First-principles data

| crystal | symmetry | theory | remark | formation enthalpy [eV per atom] |
|---|---|---|---|---|
| Ta4MoW5 | No. 123 | r2SCAN meta-GGA | - | -0.1 |
| Sm2SbO2 | No. 139 | SevenNet-l3i5 (machine-learned potential) | - | -2.7 |
| CsScTe2 | R3m | DFT (PBEsol) | - | -1.2 |
| CrGa2Te4 | No. 164 | rVV10 | - | -0.2 |
| NbCo | No. 10 | HSE06 hybrid DFT | - | 0.3 |
| RuCu4Al5 | No. 123 | SOGGA | - | -0.3 |
| HfGe2 | No. 63 | MACE-MPA-0 (machine-learned potential) | - | -0.5 |
| LaGa6 | P4/mmm | r2SCAN meta-GGA | - | -0.4 |
| TiTa3Nb2C6 | P3m1 | vdW-DF3-opt2 | - | -0.7 |
| Zn3Zr2TiN6 | No. 12 | HSE06 hybrid DFT | - | -0.9 |
| CsRb3AuICl2 | No. 6 | vdW-DF-cx | - | -1.7 |
| ZrPt2S5Se | No. 8 | HSE06 hybrid DFT | doubtful: it includes the strain energy of another functional's geometry | -0.8 |
| Pd5In | No. 155 | r2SCAN+SOC | - | -0.3 |
| Mg2Pd3As | No. 166 | SevenNet-0 (machine-learned potential) | - | -0.6 |
| HfTiZr2S6Se2 | No. 8 | optPBE-vdW | - | -1.6 |
| SrMgO4 | No. 5 | r2SCAN meta-GGA | - | -1.8 |
| In5NP3As | No. 160 | MS0 | doubtful: it includes the strain energy of another functional's geometry | -0.1 |
| Cs3RbNa2As2 | No. 156 | DFT-LDA | doubtful: it includes the strain energy of another functional's geometry | -0.4 |
| Hf3TeSe5 | No. 157 | GAM | doubtful: it includes the strain energy of another functional's geometry | -0.7 |
| Y2ZnFe3 | No. 166 | r2SCAN meta-GGA | doubtful | 0.0 |
| HfZrTiS6 | No. 8 | PET-OMAD-S+D3(BJ) (machine-learned potential) | - | -1.6 |
| Lu2AuZn | No. 6 | r2SCAN meta-GGA | - | -0.6 |
| pyrite PdSe2 | - | DFT (PBEsol) | - | -0.3 |
| Sc4C2SbP | No. 187 | r2SCAN meta-GGA | - | -1.0 |
| ZrV2CN2 | No. 44 | PET-OMat-S (machine-learned potential) | - | -1.0 |
| CsScS2 | No. 166 | DFT (PBEsol) | - | -1.8 |
| Ti2PtS4Se2 | P3m1 | DFT-LDA | doubtful: it includes the strain energy of another functional's geometry | -1.0 |
| Sc2TeSe3 | No. 1 | DFT (PBEsol) | - | -1.3 |
| SbBiTeSe2 | No. 8 | r2SCAN+rVV10 | - | -0.3 |
| BeCd2Hg2Te5 | No. 1 | HSE06 hybrid DFT | - | -0.4 |
| Na4Au2PSb | No. 38 | PET-OMat-S (machine-learned potential) | - | -0.5 |
| CdPb3Sn2S6 | No. 6 | DFT (PBEsol) | - | -0.5 |